HgBe4Te5 (I-4m2) by r²SCAN+rVV10 → mass density 5.87 g/cm^3, energy relative to competing phases 33 meV atom⁻¹, atomization energy per atom 3.23 eV per atom
Er-Zn-Al compound ErZnAl (P6<sub>3</sub>mc) by r2SCAN → mass density 7.21 g/cm^3, energy relative to competing phases -13 meV atom⁻¹, density of states at the Fermi level 0.16 per eV per atom
Sc<sub>4</sub>Ti<sub>2</sub>C<sub>4</sub>NBr (P-3m1) by r2SCAN → mass density 4.46 g/cm^3, energy relative to competing phases 99 meV atom⁻¹, atomization energy per atom 6.29 eV per atom, density of states at the Fermi level 0.04 per eV per atom
Ac3Cu4Si4 (I4/mmm) by r2SCAN → mass density 7.63 g/cm^3, atomization energy per atom 4.57 eV per atom, density of states at the Fermi level 0.174 per eV per atom
Ba<sub>2</sub>Si<sub>3</sub>O<sub>8</sub> (dibarium trisilicate) (P2<sub>1</sub>) by r2SCAN → mass density 3.96 g/cm^3, energy relative to competing phases 0 meV atom⁻¹, atomization energy per atom 6.34 eV per atom; vs measured: Ba2Si3O8 (phase not stated): density 3.93 g/cm³ (given as specific gravity)
VMoC (vanadium molybdenum carbide) (Pna2<sub>1</sub>) by PBEsol → mass density 7.71 g/cm^3, energy relative to competing phases 31 meV atom⁻¹, density of states at the Fermi level 0.58 per eV per atom
KSc(C2O4)2·4H2O (I41/a) by r2SCAN → mass density 2.07 g/cm^3, energy relative to competing phases 44 meV atom⁻¹, atomization energy per atom 4.86 eV per atom
LaMoO<sub>5</sub> (lanthanum molybdenum oxide) (P-1) by r2SCAN → mass density 5.69 g/cm^3, energy relative to competing phases 78 meV atom⁻¹, atomization energy per atom 6.01 eV per atom
Pb<sub>2</sub>La<sub>2</sub>O<sub>7</sub> (lead lanthanum oxide) (Fd-3m) by r2SCAN → mass density 7.99 g/cm^3, energy relative to competing phases -109 meV atom⁻¹, atomization energy per atom 5.34 eV per atom
Ni2Ir5Au2 (P-3m1) by r2SCAN → mass density 19.06 g/cm^3, energy relative to competing phases 72 meV atom⁻¹, atomization energy per atom 5.69 eV per atom, density of states at the Fermi level 0.81 per eV per atom
Na2MoO2F4·H2O (P212121) by r²SCAN+rVV10 → mass density 3.16 g/cm^3, energy relative to competing phases 2 meV atom⁻¹, atomization energy per atom 4.42 eV per atom
Na-Rh-Ga-Bi compound NaRh<sub>4</sub>Ga<sub>2</sub>Bi<sub>2</sub> (P4/mmm) by r2SCAN → mass density 9.42 g/cm^3, energy relative to competing phases 30 meV atom⁻¹, atomization energy per atom 4.12 eV per atom, density of states at the Fermi level 0.30 per eV per atom